NiCoMn₆ (P-6m2) (1:1 superlattice) was studied in MEAM (force field), where its mean atomic volume equals 12 Å³/atom.